We ran rev-vdW-DF2//r2SCAN+rVV10 on the etch step (*O)2Si(OH)2 + HF(g) + H2O(g) → (*O)2SiF(OH) + H2O(g) + H2O(g) (HF replacing OH, with H2O as the proton's relay) on α-quartz SiO2(0001) with 9.7 geminal silanols per nm² (1.44 nm² cell) (remark: not checked against measurements) and found that its initial-state coadsorption energy E_coads for both molecules (negative values indicate binding) is -1.00 eV, its reaction energy at infinite separation of both reactants and products is -0.07 eV, its reaction energy from the separated reactants to the adsorbed products, before desorption is -1.13 eV and its total desorption energy of both gaseous products is 1.06 eV. When the etch step (*Ge)2Ge(OH)2 + H2O(g) + H2O(g) → (*Ge)Ge(OH)3 + *GeH + H2O(g) (H2O breaking the Ge-Ge back bond, with a second H2O as the proton's relay; once the site has reacted with 1 H2O) on H-terminated Si0.5Ge0.5(100)-(2×1) surface with one H per dimer atom (A = 1.22 nm² per surface cell) is calculated with rev-vdW-DF2//r2SCAN+rVV10 (remark: not checked against measurements; one random arrangement of the alloy), the initial-state coadsorption energy E_coads for both molecules (negative values indicate binding) is -0.99 eV, the reaction energy at infinite separation of both reactants and products is 0.36 eV, the ΔE (separated reactants → separated products, best site) is 0.25 eV, the reaction energy from the separated reactants to the adsorbed products, before desorption is -0.10 eV and the product desorption energy is 0.46 eV. When the etch step (*Si)2(*SiF)SiF + H2O(g) + H2O(g) → (*Si)2(*SiF)Si(OH) + HF(g) + H2O(g) (H2O replacing F, with a second H2O as the proton's relay) on F-terminated Si(100)-(2×1) (one F per dimer atom) (1.18 nm² slab model) is calculated with HSE06-D3(BJ)//r2SCAN+rVV10 (remark: not checked against measurements), the E(slab with both reactants co-adsorbed) − E(slab) − ΣE(isolated molecules) is -1.01 eV, the energy of reaction for infinitely separated reactants and products is 0.25 eV, the reaction energy from separated reactants to adsorbed products is -0.78 eV and the total desorption energy of the two gaseous products is 1.02 eV. When the etch step (*C)3SiF + HF(g) + H2O(g) → (*C)2SiF2 + *CH + H2O(g) (HF breaking the Si-C back bond, with H2O as the proton's relay) on hydrogen-terminated 4H-SiC(0001) with one Si-H bond per top-layer Si atom (0.98 nm² slab model) is calculated with RPBE//r2SCAN+rVV10 (remark: not checked against measurements; on the hexagonally stacked one of this polytype's two terraces), the E(slab with both reactants co-adsorbed) − E(slab) − ΣE(isolated molecules) is -0.36 eV, the energy of reaction for infinitely separated reactants and products is 1.41 eV, the reaction energy from separated reactants to adsorbed products is 1.41 eV and the desorption energy of the gas-phase product is 0.00 eV. We ran r2SCAN+rVV10 on the etch step (*N)SiF3 + HF(g) + H2O(g) → *NH + H2O(g) + SiF4(g) (HF breaking the last Si-N back bond, with H2O as the proton's relay; once the site has reacted with 2 HF; the site also has a dative bond to *NH2) on amorphous Si3N4 functionalized with NH2 (4.3/nm²) and NH (4.3/nm²) (silicon atom with starting bonds of 1.61, 1.61 and 1.63 Å to fluorine and 1.72 and 2.15 Å to nitrogen, losing the 1.72 Å bond, 1.16 nm² simulation cell) (remark: not checked against measurements; one patch of a glass that a learned potential made; one site of one small amorphous model; the surface is metastable, as it has a lower form) and found that its E(slab with both reactants co-adsorbed) − E(slab) − ΣE(isolated molecules) is -1.17 eV. We ran RPBE//r2SCAN+rVV10 on the etch step *Ga + *OH + HF(g) + H2O(g) → *Ga-F + H2O(g) + H2O(g) (HF turning OH into H2O, with H2O as the proton's relay, with its F going to Ga) on amorphous InGaZnO4 (6.9 OH/nm²) (A = 1.16 nm² per surface cell) (remark: not checked against measurements; one patch of a glass that a learned potential made; the surface is metastable, as it has a lower form) and found that its initial-state coadsorption energy E_coads for both molecules (negative values indicate binding) is -1.11 eV, its reaction energy at infinite separation of both reactants and products is -0.53 eV, its ΔE (separated reactants → separated products, best site) is -0.43 eV, its reaction energy from the separated reactants to the adsorbed products, before desorption is -0.72 eV and its total desorption energy of both gaseous products is 0.19 eV. We ran RPBE//r2SCAN+rVV10 on the etch step *Al + *NH2 + HF(g) + H2O(g) → *Al-F + H2O(g) + NH3(g) (HF turning NH2 into NH3, with H2O as the proton's relay) on AlN(10-10), with one NH2 on each top Al and one H on each top N (0.93 nm² cell) (remark: not checked against measurements) and found that its E(slab with both reactants co-adsorbed) − E(slab) − ΣE(isolated molecules) is -0.71 eV, its energy of reaction for infinitely separated reactants and products is -1.56 eV, its reaction energy from separated reactants to adsorbed products is -0.48 eV and its total desorption energy of the two gaseous products is -1.08 eV. We ran HSE06-D3(BJ)//r2SCAN+rVV10 on the etch step (*Ge)2GeF2 + HF(g) + NH3(g) → (*Ge)GeF3 + *GeH + NH3(g) (HF breaking the Ge-Ge back bond, with NH3 as the proton's relay; once the site has reacted with 1 HF) on H-terminated Ge(111) (one H per surface Ge atom) (1.25 nm² slab model) (remark: not checked against measurements) and found that its E(slab with both reactants co-adsorbed) − E(slab) − ΣE(isolated molecules) is -1.05 eV, its energy of reaction for infinitely separated reactants and products is 0.05 eV, its reaction energy from separated reactants to adsorbed products is -0.22 eV and its desorption energy of the gas-phase product is 0.27 eV.